Calculated properties

PBEsol+DMFT at 600 K with a fixed double counting, paramagnetic predicts that CuCo2S3 (Imm2) (double counting: fixed, kelvin: 600) has a PM-state E_gap (DMFT) of 0.0 eV, a m*/m_DFT from DMFT of 2.3, a Sommerfeld coefficient γ per formula unit from DMFT of 30.0 mJ/(mol K²), a largest dynamically screened local magnetic moment along a single axis in the paramagnetic phase (DMFT) of 1.0 μ_B and a largest instantaneous local magnetic moment along one axis from DMFT of 1.80 μ_B.

r²SCAN+rVV10 predicts that monoclinic AlFr3Cl6 (C2/m) has a mean atomic volume of 33.5 A^3/atom.

r²SCAN+U predicts that rutile VO2 has a D_calc of 4.67 g cm⁻³. In the lab, it shows a density of 4.65 g/cm³ (tetragonal, theoretical density).

r²SCAN predicts that cubic ZrU3N4 (Pm-3m) has a maximum local magnetic moment of 1.21 μ_B, a magnetization of 0.00 T, a magnitude of the spin polarisation P at the Fermi energy of 0.0 % and an energy of the lowest non-ferromagnetic order relative to the ferromagnetic state of -18 meV per magnetic atom.

r²SCAN+rVV10 gives monoclinic AuBiS2 (P21/m) a net magnetic moment μ of 0.00 Bohr magnetons per atom.

r²SCAN predicts that bixbyite V2O3 has an E_f of -2.65 eV atom⁻¹. As measured, V2O3 (R-3c) has a formation enthalpy of -1226 kJ/mol (298 K).

r²SCAN gives trigonal NiCoMg (P3m1) a mean atomic volume of 13.0 A^3/atom.

r²SCAN gives AcPt2Sn2 (P21/m) a calculated E_g of 0.00 eV.

r²SCAN gives orthorhombic USi (Cmcm) a D_calc of 11.02 g cm⁻³, a cohesive energy E_c of 5.30 eV atom⁻¹ and a total density of states (TDOS) at E_F of 0.67 per eV per atom. In the lab, USi (orthorhombic, Pnma) shows a density of 10.4 g/cm³ (theoretical density).

r²SCAN gives monoclinic MgCa4O5 (C2/m) a mean atomic volume of 12.9 A^3/atom.

r²SCAN+rVV10 gives hexagonal Ta2ICl (P-6) an E_f of -0.35 eV atom⁻¹.

r²SCAN+U+rVV10 predicts that orthorhombic TiCsCl4 (Cmcm) has a mean atomic volume of 30.8 A^3/atom.

HSEsol gives orthorhombic TaRbSe3 (Cmc21) an E_f of -1.09 eV atom⁻¹.

r²SCAN+rVV10 fit to orders, mean field predicts that CsFeSnS4 (Cm) (transition: Néel) has a mean-field T_N from exchange constants fitted to magnetic orderings of 1275 K.

r²SCAN gives tetragonal Rh5Sc2UB2 (P4/mbm) (remark: the magnetic order is undecided) a maximum local magnetic moment of 1.62 μ_B, a magnetization of 0.14 T, a magnitude of the spin polarisation P at the Fermi energy of 40 % and an energy of the lowest non-ferromagnetic order relative to the ferromagnetic state of 3 meV per magnetic atom.

r²SCAN gives GdSn2 (Cmcm) a net magnetic moment μ of 0.00 Bohr magnetons per atom.

r²SCAN gives monoclinic Al4Cs2O7 (C2/m) an E_f of -2.96 eV atom⁻¹.

PBE predicts that cubic Pd6FeLi (Fm-3m) has a mean atomic volume of 14.6 A^3/atom.

HSE06+D3 gives orthorhombic AlOBr (Pca21) a calculated lowest direct bandgap of 4.46 eV, a D_calc of 3.47 g cm⁻³ and a ΔE vs. competing phases of 56 meV per atom.

r²SCAN gives cubic PtBaGe (P213) a D_calc of 8.59 g cm⁻³, a cohesive energy E_c of 4.89 eV atom⁻¹ and a total density of states (TDOS) at E_F of 0.21 per eV per atom.

HSE06 gives Re3S4Br (P-1) a calculated E_g of 1.86 eV. In experiments on Re3S4Br (phase not stated), the optical gap is 1.7 eV (single crystal, probably indirect transition, p-type, in 0.5 M H2SO4, photocurrent action spectrum).

r²SCAN+U predicts that Mn3GeO6 (R3) has a mean atomic volume of 10.4 A^3/atom.

r²SCAN gives tetragonal FeLiP (P4/nmm) a G of 44 GPa and a modulus of elasticity in tension of 103 GPa.

r²SCAN linear response predicts that TiTeCl2 (C2/m) has a Weiss constant θ from linear-response J_ij of 74 K.

a fit to the RPA's screening (on r²SCAN's bands) gives tetragonal AgBSe2 (I-42d) an inverse screening length of 1.30 Å⁻¹.

r²SCAN+D4 gives triclinic GaGe2IBr6 (P-1) an E_f of -0.67 eV atom⁻¹.

PBE predicts that WPd8 (I4/mmm) has a D_calc of 12.54 g cm⁻³, a ΔE vs. competing phases of -69 meV per atom, a cohesive energy E_c of 4.36 eV atom⁻¹ and a total density of states (TDOS) at E_F of 0.75 per eV per atom.

r²SCAN gives monoclinic Co2Li11N7 (C2) (no spin) a mean atomic volume of 9.4 A^3/atom.

QSGW predicts that hexagonal LiKTe (P63/mmc) has a calculated E_g of 4.83 eV.

r²SCAN+rVV10 predicts that tetragonal SnMn4Te2 (I4/mmm) has a maximum local magnetic moment of 4.20 μ_B, a magnetization of 0.00 T and an energy of the lowest non-ferromagnetic order relative to the ferromagnetic state of -287.8 meV per magnetic atom.

r²SCAN predicts that tetragonal V2TiC3 (I4/mmm) has a mean atomic volume of 9.3 A^3/atom.

PBEsol gives Eu2RhPd (Amm2) a f → unoccupied band transition energy within Hubbard-I of 6.5 eV.